formula & space group & system & method & result \\
\hline
tetragonal InPdAu2 & P4/mmm & (001) plane strained biaxially by -3% & rSCAN & DOS within ~0.2 eV of EF 0.377 states/eV per atom; Fermi velocity averaged over the Fermi surface 7.994 10⁵ m/s \\
orthorhombic HgSnSeTe & Pmm2 & uniaxial strain ∥ [001]: -1% & r2SCAN & DOS within ~0.2 eV of EF 0.184 states/eV per atom; Fermi velocity averaged over the Fermi surface 7.203 10⁵ m/s; ΔE vs. the undeformed cell 0.149 meV per atom; applied uniaxial stress (σ > 0 for tension) -0.179 GPa \\
Be2Ta & Fd-3m & at 9 GPa & r2SCAN & DOS within ~0.2 eV of EF 0.533 states/eV per atom; isotropic shear modulus μ (Hill approximation) 140.8 GPa; VRH Young's modulus 343.3 GPa; C11 376.7 GPa; C12 117.2 GPa; C44 148.7 GPa \\
rhombohedral CaGeCO & R3m & - & PBE & DOS within ~0.2 eV of EF 1.094 states/eV per atom; Fermi velocity averaged over the Fermi surface 1.664 10⁵ m/s \\
orthorhombic TiWO4 & Cmmm & strained +1.2% in shear between [100] and [001] & vdW-DF-C09 & DOS within ~0.2 eV of EF 0.587 states/eV per atom; ΔE vs. the undeformed cell 0.601 meV per atom; τ_shear 1.472 GPa \\
α-MoSi2 & I4/mmm & - & PBEsol & DOS within ~0.2 eV of EF 0.088 states/eV per atom \\
TaAg3 & Pm-3m & - & rev-vdW-DF2 & DOS within ~0.2 eV of EF 1.891 states/eV per atom \\
rhombohedral Bi2SnPb & R3m & - & PBE+D3(BJ) & DOS within ~0.2 eV of EF 0.343 states/eV per atom; Fermi velocity averaged over the Fermi surface 3.440 10⁵ m/s \\